DFT results

DFT (r2SCAN) gives an O atom (bonded to 3 Ga; 3.85 Å from the defect) at interstitial H (charge -1; as a hydroxyl; nearest metals Ga at 2.4 Å, Ga at 2.5 Å, Ga at 2.5 Å, Ga at 2.7 Å and Ga at 2.8 Å) in amorphous ternary oxide containing indium and gallium in a mole ratio of 1 to 5 (remark: not checked against measurements; a learned potential made the glass; metals trap two of the electrons, and in HSE06 such forms are almost never as stable as charge +1; without the cell's charged background, about 0.2 eV higher per unit of positive charge; with the core hole its sign may differ) an initial-state O 1s binding-energy shift (relative to its element's mean in the defect-free film) of 0.25 eV and an initial-state O 1s binding-energy shift (relative to the same atom without the defect) of -0.43 eV.

DFT (r2SCAN) gives an O atom (bonded to 3 Ga; 2.98 Å from the defect) at interstitial H (charge -1; as H on metal; nearest metals Ga at 1.6 Å, Ga at 3.3 Å, Ga at 3.4 Å, Ga at 3.5 Å and Ga at 3.5 Å) in amorphous Ga-Zn oxide (Ga:Zn = 2:1) (remark: not checked against measurements; a learned potential made the glass; usually not the lowest form at this charge; without the cell's charged background, about 0.2 eV higher per unit of positive charge; with the core hole its sign may differ) an initial-state O 1s binding-energy shift (relative to its element's mean in the defect-free film) of -0.05 eV and an initial-state O 1s binding-energy shift (relative to the same atom without the defect) of 0.05 eV.